Simulation summary

DFT-r2SCAN run on Pt2Cu5 (#15) finished: distance between nearest copper atoms = 2.51 Å, Pt–Cu nearest-neighbor distance = 2.56 Å